* t-phase Hf0.5Zr0.5O2 (P42/nmc) with 3.12% Be (cation-site basis) and 1.56% compensating O vacancies (O-site basis), coherent with the (111) plane of the polar phase at +2% biaxial strain, in its own most stable orientation, one SQS supercell (Zr16Hf15BeO63): DFT-r2SCAN (remark: the same calculation in r2SCAN+rVV10 missed its lab check; the tetragonal cell is distorted, and is tetragonal only on average) mean static dielectric constant at fixed strain 29.1, out-of-plane static permittivity at fixed strain, fourfold axis about 55° from the film normal 25.4, minimum principal value of the static relative permittivity tensor at fixed strain 21.6, intermediate principal component of the static permittivity tensor (clamped) 28.4, largest principal static εr at constant strain 37.4
* polar orthorhombic (Pca21) ZrO2 with N on 3.12% of the anion sites and compensating vacancies on 1.56% of the O sites, (111) film at +2% biaxial strain, Zr32O61N2 cell: DFT (LDA) (remark: not checked against measurements) mean static dielectric constant at fixed strain 26.9, static dielectric constant perpendicular to the film plane at constant strain 26.7, tr(ε∞)/3 5.59, εa at fixed strain (static, long axis) 22.7, static relative permittivity εr along the b axis at constant strain 28.6, clamped static relative permittivity along the polar axis c 29.5
* polar orthorhombic (Pca21) HfO2 with Ce on 6.25% of the cation sites, (111) film at -2% biaxial strain, one quasi-random Hf30Ce2O64 cell: DFT-r2SCAN (remark: not checked against measurements) mean static dielectric constant at fixed strain 21.8, static dielectric constant perpendicular to the film plane at constant strain 23.4, tr(ε∞)/3 4.87, εa at fixed strain (static, long axis) 19.3, static relative permittivity εr along the b axis at constant strain 23.3, clamped static relative permittivity along the polar axis c 22.9
* ZrO2:(Al,F) in the polar Pca2₁ phase, 3.12% cation-site Al and 1.56% anion-site F, fully relaxed, single Zr31AlO63F SQS: DFT-HSE06 mean static dielectric constant at fixed strain 24.7, εa at fixed strain (static, long axis) 20.4, static relative permittivity εr along the b axis at constant strain 26.5, clamped static relative permittivity along the polar axis c 27.0
* RP Sr5Ti4O13, (001) film at -3% biaxial strain, space group Ccce, the ideal Ruddlesden-Popper cell's axes a ≤ b, single domain at 0 K and fixed strain: DFT-PBEsol (remark: the same calculation in r2SCAN+rVV10 missed its lab check) average static dielectric constant 91.2, zero-frequency dielectric constant for E ⊥ film plane 117, a-axis static dielectric constant 78.1, static dielectric constant along b 78.1, static dielectric constant along c 117
* perovskite SrTiO3/LaAlO3 (110) superlattice, 1 and 1 cation planes in turn, stress-free, space group Pmma, pseudocubic axes a ≤ b, single domain at 0 K and fixed strain: r2SCAN+rVV10 with PBEsol's Born charges and ε∞ (remark: this method missed its lab check; omits the quantum motion that keeps real SrTiO3 non-polar) average static dielectric constant 40.4, static εr normal to the layers 49.0, a-axis static dielectric constant 37.2, static dielectric constant along b 37.2, static dielectric constant along c 46.8
* indium- and tantalum-doped TiO2 anatase (2 In and 2 Ta in place of titanium in 8 formula units), lowest-energy configuration found, relaxed to zero stress, space group P-1, parent anatase axes with a ≤ b, single domain at 0 K and constant strain: DFT-PBEsol (remark: the same calculation in r2SCAN+rVV10 missed its lab check) average static dielectric constant 35.8, a-axis static dielectric constant 37.4, static dielectric constant along b 51.8, static dielectric constant along c 18.2
* rocksalt-structured MgO/BeO superlattice with (110) interfaces, 2 and 1 cation planes in turn, stress-free, space group P21/m, pseudocubic axes a ≤ b, single domain at 0 K and fixed strain: DFT (LDA) (remark: not checked against measurements; r2SCAN+rVV10 misses the rise in permittivity seen in real (Be,Mg)O films) average static dielectric constant 9.01, static εr normal to the layers 7.60, a-axis static dielectric constant 8.33, static dielectric constant along b 8.33, static dielectric constant along c 10.4
* P21/c monoclinic phase of ZrO2 with Ge dopants occupying 6.25% of cation sites, coherent with the (001) plane of the polar phase at +3% biaxial strain, in its own most stable orientation, one SQS supercell (Zr30Ge2O64): DFT-PBEsol (remark: not checked against measurements) mean static dielectric constant at fixed strain 20.8, static out-of-plane κ at fixed strain, long and twofold axes in the film plane 22.6, tr(ε∞)/3 5.25, minimum principal value of the static relative permittivity tensor at fixed strain 18.1, intermediate principal component of the static permittivity tensor (clamped) 21.6, largest principal static εr at constant strain 22.7
* Be-substituted polar orthorhombic ZrO2 with Be on 3.12% of cation sites and 1.56% of the O sites vacant to compensate it, (111) layer biaxially strained by +2%, one Zr31BeO63 quasirandom cell, no configurational averaging: DFT-r2SCAN (remark: not checked against measurements; the polar phase is strongly distorted) mean static dielectric constant at fixed strain 29.8, static dielectric constant perpendicular to the film plane at constant strain 31.6, tr(ε∞)/3 4.91, εa at fixed strain (static, long axis) 22.0, static relative permittivity εr along the b axis at constant strain 31.1, clamped static relative permittivity along the polar axis c 36.4
* tetragonal (P42/nmc) HfO2 with Dy on 18.8% of the cation sites and compensating vacancies on 4.69% of the O sites, stress-free, one quasi-random Hf26Dy6O61 cell: DFT-HSE06 (remark: the same calculation in r2SCAN+rVV10 missed its lab check; the tetragonal cell is distorted, and is tetragonal only on average; nearer to cubic than to tetragonal) mean static dielectric constant at fixed strain 27.9, minimum principal value of the static relative permittivity tensor at fixed strain 25.3, intermediate principal component of the static permittivity tensor (clamped) 25.5, largest principal static εr at constant strain 32.8
* La,F-codoped monoclinic Hf0.5Zr0.5O2 (P21/c) with La on 6.25% of cation sites and F on 3.12% of anion sites, fully relaxed, single Hf15Zr15La2O62F2 SQS: DFT-HSE06 mean static dielectric constant at fixed strain 19.2, minimum principal value of the static relative permittivity tensor at fixed strain 16.3, intermediate principal component of the static permittivity tensor (clamped) 19.6, largest principal static εr at constant strain 21.7